DFT results

## Sn$_3$SiO$_8$ in P2
PBEsol results
theoretical density: 6.551 g/cm3
average nearest-neighbor distance: 1.901 Å
length of lattice vector a: 4.586 Å
unit cell dimension b: 5.592 Å
c-axis lattice parameter: 5.065 Å
conventional unit cell angle β: 91.87 °

## cuprite-type Ag2O in Pn-3m
PBE results
compression modulus: 74 GPa

## RuBr3 in P63/mcm, -2.4% biaxial strain in the (0001) plane
r2SCAN+rVV10 results
calculated VBM–CBM gap: 0.00 eV

## GeSiN$_2$O in P2$_1$, +1.5% biaxial strain parallel to (100)
r2SCAN results
remark: doubtful
orientationally averaged effective hole mass (harmonic average): 5.558 m_0

## TiNb$_2$N$_3$ in P$\bar{3}$m1
MACE-MPA-0 (machine-learned potential) results
frequency of the lowest Γ-point optical mode (negative values denote imaginary frequencies): 88.68 cm⁻¹

## Ta$_2$NbN$_3$ in Imm2, [001] axis strained uniaxially by +2.4%
PBEsol results
first-shell Nb bond distance (max.): 2.260 Å
avg. transverse strain ε$_T$: -0.485 %

## CuCdSi in Fmmm
PBE+D3(BJ) results
DOS within ~0.2 eV of E$_F$: 0.330 states/eV per atom

## TiNb in R$\bar{3}$m, external pressure of 5 GPa
PBE results
volumetric change: -3.391 %

## GeBi$_3$SbTe$_7$ in P3m1, +3% equibiaxial strain in (0001), other strain components zero
rev-vdW-DF2 results
E$_{strained}$ − E$_{unstrained}$: 14.80 meV/atom
⟨σ$_∥$⟩ (tension positive): 2.401 GPa

## IrPt$_3$Si$_4$ in Pm
PET-OMat-S (machine-learned potential) results
remark: without LO-TO splitting
maximum zone-center phonon frequency (no LO-TO splitting): 423 cm⁻¹

## NiCuAl$_2$ in P4/mmm, +3.6% equibiaxial strain in (001), other strain components zero
PBEsol results
remark: doubtful
⟨σ$_∥$⟩ (tension positive): 9.721 GPa

## ZnSiO3 in R32
SevenNet-l3i5 (machine-learned potential) results
remark: without LO-TO splitting
maximum zone-center phonon frequency (no LO-TO splitting): 772 cm⁻¹